{"compound": "scandium iridium selenide (Sc6IrSe2)", "space_group": "P-62m, no. 189", "method": "PET-OMAD-S (machine-learned potential)", "cell volume per atom [A^3/atom]": 19}